Computed values

compound & symmetry & case & theory & remark & average electron effective mass [m0] \\
\hline
GeO$_{2}$ (germanium oxide) & #15 & - & GGA-PBE & - & 0.48 \\
Ta$_{3}$VO$_{10}$ & #38 & +1.6% biaxial strain in the (001) plane, other dimensions held & r²SCAN & doubtful & 1.46 \\